DFT results

V2MoS6 (space group C2/m, #12) by rVV10 → calculated band gap 0.00 eV